{"compound": "intermetallic NiRu4Al5", "space_group": "P3m1", "method": "PBEsol", "density of states within about 0.2 eV of the Fermi level [states/eV per atom]": 0.631}